When a free-standing (112) slab of tetragonal (P42/nmc) HfO<sub>2</sub> with 8 cation layers (2 adsorbed H<sub>2</sub>O per face per 36 Å² surface unit cell, indices based on a 3.6 × 3.6 × 5.2 Å unit cell) is calculated with LDA on r2SCAN+rVV10 geometries (remark: not checked against measurements; it may have no barrier to the lower form; sensitive to the arrangement of H; only metastable), the vacuum-level difference ΔE<sub>vac</sub> between the two sides (absolute value) is 0.02 eV.
We ran PBEsol on r2SCAN+rVV10 geometries on a free-standing (010) slab of polar orthorhombic (Pca21) Hf<sub>0.5</sub>Zr<sub>0.5</sub>O<sub>2</sub> with 6 cation layers (c as the polar axis, Hf layers alternating with Zr layers, each surface carrying 3 adsorbed H<sub>2</sub>O per 27 Å²) (remark: not checked against measurements; some molecules are loosely bound and turn easily; sensitive to the arrangement of H) and found that its vacuum-level difference ΔE<sub>vac</sub> between the two sides (absolute value) is 0.06 eV.